Simulation summary

[HSE06 + SOC] SrInAsO (space group P6_3mc): intrinsic Seebeck coefficient along the a axis at 900 K = -412 uV/K, intrinsic Scc(900 K) = -916 uV/K